InGaZnO4 (space group P2/m), W on In's site next to a vacancy of Zn, Ga and Zn ordered in rows, charge +2, spin 1/2, on the In site with 6 O at a mean 2.19 Å, about C1 symmetry, nucleus: Zn with 4 O at 1.97 to 2.00 Å, 2.0 Å from the atom with the most spin by DD-PBE0 on HSE06 geometries (remark: not fully relaxed) → zinc-67 nuclear quadrupole coupling constant (NQCC) 10.5 MHz, atomic spin population (Voronoi partitioning) 0.000 electrons
H_i in a-In-Ga-Zn-O (In:Ga:Zn = 2:2:1), sample #2, 168 atoms by hybrid DFT (HSE06) (remark: a learned potential made the glass; the activation energy is too high, to judge by measurements) → activation energy for long-range migration out of the deepest trap site, charge +1 1.60 eV
the gas-phase dissociative ionization e⁻ + ZrH(NHMe)3 → ZrH(NHMe)2⁺ + NHMe + 2 e⁻ by B2GP-PLYP-D3(BJ)//ωB97X-D3(BJ) (remark: not checked against measurements) → 0 K thermochemical threshold energy 10.02 eV
Si, (V(Si) + F(i)) complex, total magnetic moment 1 μB for q = 0 and 2 μB for q = -1 by DFT (r2SCAN) (remark: the spin is unsure; such energies were too low in their lab check) → E_abs for electron photoemission to the conduction band from q = -1 (vertical) 0.20 eV, vertical emission energy for radiative capture of a hole by the defect in charge state -1 0.58 eV